crystal & case & method & remark & ¹¹⁵In NQCC (C_Q) [MHz] & asymmetry parameter of the nuclear quadrupole interaction \\
\hline
amorphous ternary oxide containing indium and zinc in a mole ratio of 5 to 1 & In atom (bonded to 5 O at 2.09 to 2.24 Å), quenched sample no. 7, free of defects & DFT-r2SCAN & such values missed their lab check, which had only other elements; a learned potential made the glass & -153 & 0.66 \\